bare MgO (100) substrate, surface Mg atom (bonded to 5 O, and to C of the adsorbate; 0.1 Å above the adsorbate-free surface's top heavy atom) beside intact adsorbed CF2, coverage 0.71 per nm² by PBEsol ΔSCF on r²SCAN+rVV10 geometries (remark: its lab check passed, but had no case like this; its calibration, in a metal, may not carry over; at best metastable, as a reacted form is lower) -> Mg 2p3/2 core-electron binding energy (CEBE) from the adsorbate-free substrate's vacuum level on a scale anchored to one measured line 53.35 eV